formula, symmetry, theory, result, expt.
triclinic K2Mg[B6O7(OH)6]2·4H2O, P-1, r2SCAN meta-GGA, single-crystal elastic constant C24 4.5 GPa; single-crystal elastic constant C25 -5.1 GPa; single-crystal elastic constant C26 0.0 GPa; single-crystal elastic constant C34 -0.7 GPa; single-crystal elastic constant C35 -13.0 GPa; single-crystal elastic constant C36 3.2 GPa, -
tetragonal CaCuIn6, P4/mmm, r2SCAN meta-GGA, mean Bader charge on calcium atoms 1.41 e; mean Bader charge on copper atoms -0.42 e; mean Bader charge on indium atoms -0.17 e, -
tetragonal Mn3NiPt4, I4/mmm, r2SCAN meta-GGA, Fermi-level density of states 0.40 per eV per atom, -
Ag2NpI6, R3, r2SCAN+rVV10, m* of holes parallel to the (001) plane 3.3 mₑ; hole effective mass along c 2.5 mₑ, -
rhombohedral Na2TlBiCl6, R3, r2SCAN shifted to the HSE06 gap + SOC, photon energy hν at the 1 per micron onset of direct absorption 3.39 eV; calculated absorption threshold measured from the band-gap energy 0.03 eV; photon energy hν at the 10 per micron onset of direct absorption 3.63 eV; direct optical absorption coefficient α at λ = 589 nm 0.00 per μm; photovoltaic efficiency limit of a 0.5 μm film from direct optical transitions 1.7 %, -
YScCu3, Cmcm, r2SCAN meta-GGA, "CIELAB lightness L* 84; a* 0.00; colour coordinate b* 24; CIE 1976 a,b chroma 24", -
hexagonal La3CoInS7, P6_3, HSE06 hybrid DFT, calculated E_gap 2.17 eV, -
triclinic C26H22Ag2F14O4S2, P-1, r2SCAN+rVV10, mh* (DOS) 2.7 mₑ; Nv at room temperature 1.1e+20 per cm³; energy offset between the first and second valence bands 0.17 eV, -
trigonal CsDyMnBr6, P312, r2SCAN+U+rVV10, effective mass of electrons 2.30 mₑ, -
monoclinic Ba3OSe2, C2/c, r2SCAN+rVV10 shifted to the HSE06 gap, "refractive index for 589 nm light polarised parallel to the b-axis 2.20; a-axis refractive index at 589 nm 2.21; RI (λ = 589 nm, ⊥ ab plane) 2.23", -
monoclinic C19H18FNO, P2_1, HSE06 hybrid DFT, calculated minimum direct band gap 4.36 eV; calculated energy gap including spin-orbit interaction 4.36 eV, -
Rb3BaMg2H9, P-3m1, r2SCAN meta-GGA, effective mass of electrons 0.62 mₑ, -
orthorhombic MoRhIr4, Cmmm, r2SCAN meta-GGA, K0 348 GPa, -
monoclinic Mn2V2O7, P2_1/c, r2SCAN+U, elastic shear modulus 34.6 GPa; modulus of elasticity in tension 91.4 GPa; transverse contraction ratio 0.32; calculated density 3.85 g/cm3; bulk modulus −V(∂P/∂V) 81.9 GPa; AU 0.35, "Mn2V2O7 (thortveitite type, C2/m): density 3.8 g/cm³ (X-ray)"
triclinic CsAuBr2Cl6, P1, r2SCAN+rVV10, shortest Br–Cl distance 2.24 Å; shortest Au–Cl distance 2.28 Å; shortest Cs–Cl distance 3.51 Å, -
monoclinic Tl3ZrBr6, P2_1/c, r2SCAN+rVV10, shortest Zr–Br distance 2.69 Å; shortest Tl–Br distance 3.21 Å, -